Simulation summary

HSE06 + transition-state theory with a kT/h prefactor predicts that an N vacancy near the interface of Si₃N₄ on the polar faces of GaN (6.0 Å into the GaN from interface 2, the N face, (000-1), of GaN against Si3N4, total charge +2, reaction: H in the N vacancy → the vacancy + H on a nearby anion) (remark: one path at one site in one model; the products have a lower arrangement; not checked against measurements) has a log10(k_reverse [s⁻¹]) at 125 °C, incl. ZPE of -1.1 and a log10(k_reverse [s⁻¹]) at 400 °C, incl. ZPE of 4.9.
HSE06 + transition-state theory with a kT/h prefactor gives a Si dangling bond (backed by three Si, a centre of the Pb family) near the interface of SiO2 on Si(110) (0.7 Å into the Si from interface 2, total charge 0, reaction: Si• + HF → Si-F + H) (remark: one path at one site in one model; the released atom ends up bonded, not free; an end point may not be fully relaxed; more than one step, with one saddle converged; not checked against measurements) a log10(k_reverse [s⁻¹]) at 125 °C, incl. ZPE of 1.5 and a log10(k_reverse [s⁻¹]) at 400 °C, incl. ZPE of 6.4.
r2SCAN+rVV10 + transition-state theory with a kT/h prefactor gives a Si dangling bond (backed by two Si and one Ge, a centre of the Pb family) near the interface of SiO₂/Si₀.₇₅Ge₀.₂₅(001) strained to Si (0.9 Å into the Si0.75Ge0.25 from interface 1, total charge 0, reaction: Si-H + HF → Si-F + H2) (remark: one path at one site in one model; the products have a lower arrangement; not checked against measurements) a log10(k_reverse [s⁻¹]) at 125 °C, incl. ZPE of -12.0 and a log10(k_reverse [s⁻¹]) at 400 °C, incl. ZPE of -1.6.
HSE06 + transition-state theory with a kT/h prefactor predicts that a Si dangling bond (backed by one Ge, one O and one Si) near the interface of HfO2/SiO2 on Si0.75Ge0.25(001) strained to Si (0.6 Å into the Si0.75Ge0.25 from interface 1, the upper (001) face of Si0.75Ge0.25 against SiO2, total charge 0, reaction: Si-F + H2O → Si-OH + HF) (remark: one path at one site in one model; more than one step, with one saddle converged; not checked against measurements) has a log10(k_reverse [s⁻¹]) at 125 °C, incl. ZPE of -4.8 and a log10(k_reverse [s⁻¹]) at 400 °C, incl. ZPE of 2.7.
r2SCAN + transition-state theory with a kT/h prefactor gives oxygen vacancy near the a-HfO₂/a-InGaZnO₄ interface (0.1 Å into the amorphous InGaZnO4 from interface 2, total charge 0, reaction: the O vacancy + H2 → 2 H on its cations) (remark: one path at one site in one model; not checked against measurements) a log10(k_reverse [s⁻¹]) at 125 °C, incl. ZPE of 8.1 and a log10(k_reverse [s⁻¹]) at 400 °C, incl. ZPE of 10.3.
HISS + transition-state theory with a kT/h prefactor predicts that oxygen vacancy near the a-Al₂O₃/a-InGaZnO₄ interface (2.4 Å into the amorphous InGaZnO4 from interface 1, total charge +1, reaction: H in the O vacancy → the vacancy + H on a nearby anion) (remark: one path at one site in one model; the products have a lower arrangement; not checked against measurements) has a log10(k_reverse [s⁻¹]) at 125 °C, incl. ZPE of -2.2 and a log10(k_reverse [s⁻¹]) at 400 °C, incl. ZPE of 4.2.
r2SCAN + transition-state theory with a kT/h prefactor predicts that an O vacancy near the interface of amorphous SiO2 on amorphous InGaZnO4 (model 2) (1.8 Å into the amorphous SiO2 from interface 1, total charge 0, reaction: Si-Si + a free H atom → Si• + H-Si, or a bridge of H) (remark: one path at one site in one model; may include a change elsewhere in the stack; not checked against measurements) has a log10(k_reverse [s⁻¹]) at 125 °C, incl. ZPE of -17.7 and a log10(k_reverse [s⁻¹]) at 400 °C, incl. ZPE of -4.9.
HSE06 + transition-state theory with a kT/h prefactor gives a Si dangling bond (backed by three Si) near the interface of HfO2/SiO2 on Si(001) (0.4 Å into the Si from interface 1, the upper (001) face of Si against SiO2, total charge +1, reaction: Si-H → bare Si + H in a nearby bond) (remark: one path at one site in one model; the products have a lower arrangement; this method missed its lab check) a log10(k_reverse [s⁻¹]) at 125 °C, incl. ZPE of 5.8 and a log10(k_reverse [s⁻¹]) at 400 °C, incl. ZPE of 8.9.
HSE06 + transition-state theory with a kT/h prefactor gives oxygen atom at a regular site near the amorphous HfO₂/amorphous In₂O₃ interface (3.7 Å into the amorphous In2O3 from interface 1, total charge +1, reaction: O-H → H on another O, sought towards the channel's middle) (remark: one path at one site in one model; not checked against measurements) a log10(k_reverse [s⁻¹]) at 125 °C, incl. ZPE of 7.4 and a log10(k_reverse [s⁻¹]) at 400 °C, incl. ZPE of 9.9.
r2SCAN + transition-state theory with a kT/h prefactor gives a Si dangling bond with mixed back-bonding (two C, one N) near nitrided-SiO2-covered 4H-SiC(11-20) (0.6 Å into the 4H-SiC from interface 1, total charge 0, reaction: Si-F + H2O → Si-OH + HF) (remark: one path at one site in one model; an end point may not be fully relaxed; not checked against measurements) a log10(k_reverse [s⁻¹]) at 125 °C, incl. ZPE of 8.8 and a log10(k_reverse [s⁻¹]) at 400 °C, incl. ZPE of 10.7.
r2SCAN + transition-state theory with a kT/h prefactor predicts that an O vacancy near the interface of amorphous HfO2 on amorphous In3GaZn2O8 (1.4 Å into the amorphous HfO2 from interface 2, total charge 0, reaction: the O vacancy + H2 → 2 H on its cations) (remark: one path at one site in one model; the H2 is bound to the site; not checked against measurements) has a log10(k_reverse [s⁻¹]) at 125 °C, incl. ZPE of -3.2 and a log10(k_reverse [s⁻¹]) at 400 °C, incl. ZPE of 3.6.
HISS + transition-state theory with a kT/h prefactor predicts that an As_2O≡Ga• centre near the interface of Al₂O₃ on cation-terminated In₀.₅Ga₀.₅As(001) (0.5 Å into the In0.5Ga0.5As from interface 2, the lower cation-terminated (001) face of In0.5Ga0.5As against Al2O3, total charge 0, reaction: Ga-H + H′2 → Ga-H′ + HH′) (remark: one path at one site in one model; not checked against measurements) has a log10(k_reverse [s⁻¹]) at 125 °C, incl. ZPE of 2.4 and a log10(k_reverse [s⁻¹]) at 400 °C, incl. ZPE of 6.9.
r2SCAN+rVV10 + transition-state theory with a kT/h prefactor gives an unsaturated bond on a Ga atom bonded to three N atoms, close to the interface of Si₃N₄ on the polar faces of Al₀.₂₅Ga₀.₇₅N (0.6 Å into the Al0.25Ga0.75N from interface 1, the metal face, (0001), of Al0.25Ga0.75N against Si3N4, total charge 0, reaction: Ga• + H2O → Ga-OH + H) (remark: one path at one site in one model; the bonds that change differ from those named; a higher saddle may be missing; the products have a lower arrangement; not checked against measurements) a log10(k_reverse [s⁻¹]) at 125 °C, incl. ZPE of 3.1 and a log10(k_reverse [s⁻¹]) at 400 °C, incl. ZPE of 7.3.
HISS + transition-state theory with a kT/h prefactor gives oxygen atom at a regular site near the amorphous Al₂O₃/amorphous In₃GaZn₂O₈ interface (3.9 Å into the amorphous In3GaZn2O8 from interface 1, total charge +1, reaction: O-H → H on another O, sought towards the channel's middle) (remark: one path at one site in one model; may include a change elsewhere in the stack; more than one step, with one saddle converged; the products have a lower arrangement; not checked against measurements) a log10(k_reverse [s⁻¹]) at 125 °C, incl. ZPE of 8.2 and a log10(k_reverse [s⁻¹]) at 400 °C, incl. ZPE of 10.4.
HISS + transition-state theory with a kT/h prefactor predicts that a regular Zn-O bond near the interface of amorphous HfO2 on amorphous InGaZn4O7 (0.2 Å into the amorphous HfO2 from interface 1, total charge 0, reaction: among the atoms of Zn-O + H2O, a step that breaks O-Hf and O-H and forms Ga-O, Zn-O, Zn-O, O-Hf and O-H) (remark: one path at one site in one model; a more direct path may be much lower; an end point may not be fully relaxed; the products have a lower arrangement; not checked against measurements) has a log10(k_reverse [s⁻¹]) at 125 °C, incl. ZPE of 10.4 and a log10(k_reverse [s⁻¹]) at 400 °C, incl. ZPE of 11.6.
RPBE + transition-state theory with a kT/h prefactor gives a Si dangling bond (backed by three Si, a model of the Pb1 centre) near the interface of Si₄O₅N₂ layer on Si(001) (1.0 Å into the Si from interface 2, total charge 0, reaction: Si• + H2O → Si-OH + H) (remark: one path at one site in one model; the bonds that change differ from those named; the released atom ends up bonded, not free; not checked against measurements) a log10(k_reverse [s⁻¹]) at 125 °C, incl. ZPE of 9.1 and a log10(k_reverse [s⁻¹]) at 400 °C, incl. ZPE of 10.9.